{"compound": "GaAl6N7", "space_group": "R3m, no. 160", "system": "biaxially strained by +3% in the (0001) plane", "method": "DFT (PBEsol)", "strain component in the direction normal to (0001) [%]": -1.108}
{"compound": "AuCr2RuO4", "space_group": "C2/m, no. 12", "method": "HSE06 hybrid DFT", "remark": "not the ground state", "net magnetic moment μ [Bohr magnetons per atom]": 1.1}